First-principles data

Within DFT-r2SCAN, Pb2Bi2Te5 (P-3m1, No. 164) (r²SCAN geometry) (remark: without dispersion, so weakly bound layers or chains may lie too far apart; its Fermi surface is small, so slight doping could change this greatly; it has a gap, or nearly one, in some functional, so may be no metal) is found to have an average carrier speed at the Fermi level of 4.29 ×10⁵ m/s.

Within DFT-HSE06, a defect pair of a Ge-for-Al substitution and interstitial N in aluminum nitride (AlN) (ground-state structure at each charge state q) (remark: not checked against measurements) is found to have a formation energy relative to the unstrained crystal at -1.5% hydrostatic volume strain, defect charge 0 of 212 meV, a formation energy relative to the unstrained crystal at +1.5% hydrostatic volume strain, defect charge 0 of -205 meV, a formation energy at -2% (001) biaxial strain relative to the unstrained crystal, q = 0 of 489 meV, a formation energy at +2% (001) biaxial strain relative to the unstrained crystal, q = 0 of -529 meV, a change in defect formation energy at -1% strain under uniaxial stress along [100] for charge state 0, most favorable orientation of 5 meV and a change in defect formation energy at +1% strain under uniaxial stress along [100] for charge state 0, most favorable orientation of -142 meV.

Within DFT-PBEsol, Pd_4/CH3–Si(111) (one CH3 on each top-layer Si atom) (putative global minimum, unreacted with the surface) (remark: the same calculation in r2SCAN+rVV10 missed its lab check; a much lower form may have been missed; rests on an intact structure that is metastable against reacting with the surface; a cluster reacted with the surface in this method; the flat form isn't level) is found to have a formation energy per atom relative to the bulk metal of 2.20 eV, a mean adsorption energy per atom relative to free atoms (positive = exothermic) of 2.25 eV and a fragmentation energy into adsorbed clusters of 2 and 2 atoms of 0.51 eV.

Within DFT-HSE06, the H interstitial near the Al2O3/4H-SiC(0001) interface (1.2 Å into the amorphous Al2O3 from interface 1, the Si face, (0001), of 4H-SiC against Al2O3, bonded to 1 O at charge +1, bonded to 2 Al at charge -1) (remark: one site in one model; the glass itself may hold the carrier; includes a wider rearrangement of the stack; its depth differs with its charge; this method missed its lab check) is found to have a trap energy ET − EV for the +1/-1 transition, with EV of 4H-SiC of 2.54 eV, a thermodynamic charge-transition level ε(+1/-1) below the conduction-band minimum of 4H-SiC of 0.59 eV, a defect level (+1/-1) above EV of a-Al2O3 of 4.27 eV and an EC − Et (+1/-1, a-Al2O3) of 1.17 eV.